Calculated properties

| formula | space group | functional | remark | me* [m0] |
|---|---|---|---|---|
| Cd4ZnSeTe4 | R3m | AM05 | - | 0.06 |
| NaRa2O6Br | Fm-3m | r²SCAN | - | 0.47 |
| RbVF6 | R-3m | HSE06 | doubtful | 7.81 |
| Cd2Zn3S3Se2 | Imm2 | TASK | - | 0.20 |
| IrRh3P4S4 | R3 | r²SCAN | doubtful | 0.87 |
| CaSrSTe | R3m | rVV10 | - | 0.40 |
| Al3AsSb2 | Pmm2 | TASK | - | 0.26 |
| Be2Zn3S4Se | I-4m2 | PBEsol | - | 0.48 |